Simulation summary

PW91 run on Al1 As2 B1 in P-4m2 (remark: doubtful: it includes the strain energy of another functional's geometry) finished: mixing enthalpy with respect to F-43m BAs and F-43m AlAs = 217.0 meV/atom